Simulation summary

DFT-r2SCAN run on CuS2O7 (P-1), at 300 K finished: lattice thermal conductivity = 1.9 W/m-K, lattice thermal conductivity without isotope scattering = 2.0 W/m-K, lattice thermal conductivity at a grain size of 100 nm = 1.6 W/m-K, lattice thermal diffusivity = 1.0 mm²/s, heat-capacity-weighted anharmonic linewidth (% of frequency) = 2.3
DFT-r2SCAN run on Yb contact to CdS(0001̄) finished: interfacial energy γ = -5.06 J/m^2
r2SCAN+rVV10 run on hexagonal Ba₆RhSb₂ (barium rhodium antimonide) (P6̄2m) finished: V_zz(Rh) = 8.93 ×10²¹ V/m²
r2SCAN+rVV10 run on monoclinic Ba₆RhSe₂I₃ (C2/m) finished: energy above the ground-state hull = 7 meV per atom, D(E_F) = 0.46 per eV per atom, bare Sommerfeld coefficient = 13.1 mJ/(mol K²)